DFT results

Crystal, Symmetry, Case, Theory, Remark, Result
gas-phase reaction BMe2(OtBu) → BMe(OtBu) + Me, -, -, ωB97M-V//PBE0-D3(BJ), not checked against measurements, bond strength as the dissociation enthalpy at T = 298 K 424.5 kJ/mol; Gibbs free energy of reaction at 298 K and 1 bar 375 kJ/mol; Gibbs free energy of reaction at 500 K and 1 bar 341 kJ/mol; Gibbs free energy of reaction at 700 K and 1 bar 307 kJ/mol
clean Ru(0001) surface, -, "F atom (in F5W; bonded to W) of the adsorbed product of the step WF6 → WF5* + F*, surface concentration Γ = 0.99 nm⁻²", RPBE ΔSCF on r²SCAN+rVV10 geometries, not checked against measurements; the product may have lower forms, F 1s CLS vs. W-bonded F in gas-phase WF6 (WF of the adsorbate-free surface added) -3.90 eV
otherwise H-covered Si(001)-2×1, -, "reaction SiCl4(g) → SiCl3* + Cl* (dissociative adsorption; SiCl3 goes to the Ge atom and Cl to the Si atom) at the two atoms of one dimer (bare Si and bare Ge), 2.36 nm² cell", RPBE//r²SCAN+rVV10, r2SCAN+rVV10 missed its lab check on barriers, "forward reaction barrier from the adsorbed state 0.52 eV; TS energy vs. separated reactants 0.72 eV; reverse barrier height E_b,rev 1.96 eV; overall activation energy, largest rise from any state to a later one 0.72 eV"
inverse perovskite Ba3PbO, Pm-3m, r2SCAN structure, r²SCAN, "without dispersion, so weakly bound layers or chains may lie too far apart; its Fermi surface is small, so slight doping could change this greatly; it has a gap, or nearly one, in some functional, so may be no metal", v_F (Fermi-surface average) 4.43 ×10⁵ m/s
wurtzite GaN co-doped with Zn (4.17% of cation sites) and Zr (4.17% of cation sites), -, "fully relaxed, single Ga44Zn2Zr2N48 SQS", PBEsol, not checked against measurements, electromechanical coupling coefficient k_t² 2.0 %
wurtzite ZnO with Be on 25% of the cation sites, -, "(0001) film at +2% biaxial strain, one quasi-random Zn36Be12O48 cell", PBEsol, the same calculation in HSE06 missed its lab check, calculated band-gap energy (counting any defect levels) 1.55 eV
electron-impact fragmentation of GeF2Br2 gas into the cation GeF2Br⁺ and the atomic anion Br⁻, -, -, ωB97M-V//ωB97X-D3(BJ), not checked against measurements, "E_th (thermochemical, 0 K) 9.13 eV"
HCOOH adsorbate on Si(111) with a complete Si–H termination layer, -, associative (non-dissociative) adsorption at 0.87 nm⁻², HSE06-D3//r²SCAN+rVV10, not checked against measurements, E_ads (negative for stable adsorption) -0.20 eV
isolated Li⁰–Bi⁰ atom pair, -, "energies in the center-of-mass system, collision at zero impact parameter, lowest state found", scalar-relativistic ωB97M-V, not checked against measurements, r_min at 300 eV 0.573 Å; r_min at 1000 eV 0.3696 Å; r_min at 3000 eV 0.230 Å
Gd-doped wurtzite Al0.67Sc0.33N with Gd on 12.5% of cation sites, -, "fully relaxed, single Al26Sc16Gd6N48 SQS", r²SCAN+rVV10, -, "open-circuit LA velocity along c, v_L^D 7.57 km/s"
SiO2 film on a relaxed Si0.25Ge0.75(001) substrate, -, Si atom (bonded to 2 O at 1.62 to 1.64 Å and 2 Si at 2.34 to 2.37 Å; 0.2 Å into the amorphous SiO2 from the interface) in a stack, HSE06, one small model of the interface; the alloy is an ordered stand-in, Si IAO charge (ground state) 0.97 e
"InGaZnO4 (amorphous, bare surface)", -, "C atom (bonded to 3 H and Si; C-Si 1.85 Å) of intact adsorbed SiMe3(NHSiMe3), surface concentration Γ = 0.86 nm⁻²", PBEsol ΔSCF on r²SCAN+rVV10 geometries, "its lab check passed, but had no case like this; one small patch, and a learned potential made the glass; a bond of the surface opens", C 1s XPS peak position on a binding-energy scale zeroed at the adsorbate-free surface's vacuum level and calibrated with one measured line 289.24 eV
the Σ13 (320)[001] symmetric tilt grain boundary in CsCl-type RuAl, -, -, PBEsol + Landauer transport, the same calculation in r2SCAN missed its lab check on pure metals' clean boundaries; may depend on the cell's size; its magnetic state is unsure, specific resistance for spin-up electrons 2.05 fΩ m²; spin-resolved specific resistance (spin down) 2.05 fΩ m²
isolated Mg⁰–Cs⁰ atom pair, -, "for the lowest state found, signed by the polarity of the cesium end", scalar-relativistic r²SCAN, -, μ(R = 0.5 Å) -0.08 D; μ(R = 0.6 Å) 3.54 D; μ(R = 0.7 Å) 3.70 D; μ(R = 0.8 Å) 4.70 D; μ(R = 0.9 Å) 4.45 D; μ(R = 1 Å) 5.32 D
rhombohedral LaAlO3, R-3c, "point defect N_O, lowest-energy structure taken separately for each charge", HSE06, "rough, as the host's stress is far from linear; not checked against measurements", "change in charged-state formation energy at E_F = VBM, q = +3, hydrostatic ΔV/V = -1.5% 256 meV; change in charged-state formation energy at E_F = VBM, q = +3, hydrostatic ΔV/V = +1.5% -258 meV; formation enthalpy change of the defect in charge state +3 with +2% equibiaxial strain in the (001) plane, Fermi energy at the valence-band edge -402 meV; change in defect formation energy at -1% strain under uniaxial stress along [100] for charge state +3, most favorable orientation, Fermi level at the VBM 260 meV; change in defect formation energy at +1% strain under uniaxial stress along [100] for charge state +3, most favorable orientation, Fermi level at the VBM -2 meV"
first TS of Si-N bond scission by the OH⁻ ion in aqueous solution (Si(NHSiH3)2F-NHSiH3 cluster model of silicon nitride), -, "3 further explicit waters, etchant at 1 mol/L, associative path; at this point: Si-O forms and H transfer", B3LYP-D4/C-PCM, -, length of the Si–N bond to the leaving group 1.714 Å; imag. freq. (abs. value) 111 1/cm; length of the forming Si–O bond 2.333 Å; angle between the forming bond and the leaving-group bond 85 °